Computed values

- GeSi8C in R3m: GGA-PBEsol (remark: without LO-TO splitting) highest optical phonon frequency at Γ 724 1/cm
- ZrSi7 in #225: GAM volume 12.9 Å^3/atom
- Ir2In2B in #71, pressurized to 4.5 GPa: WC density of states within about 0.2 eV of the Fermi energy 0.317 states/eV per atom
- BaCu4As2 in Cmmm, +2.4% biaxial strain in the (100) plane, other dimensions held: r²SCAN average nearest-neighbor distance ⟨dNN⟩ 2.578 Å, shortest Ba nearest-neighbour distance 3.511 Å, maximum distance from Ba to its first-shell neighbors 3.853 Å
- OsOCl2 in #71: r2SCAN+D3(BJ) volume 18.4 Å^3/atom
- Zr3PtSe8 in #164, pressurized to 3 GPa: optB86b-vdW calculated band gap 0.00 eV
- Mn2CoIn in #216: CHGNet 0.3.0 (machine-learned potential) (remark: not the ground state; without LO-TO splitting) highest optical phonon frequency at Γ 193 1/cm
- Zn2NF in I41/amd: r²SCAN ΔEf -0.94 eV/atom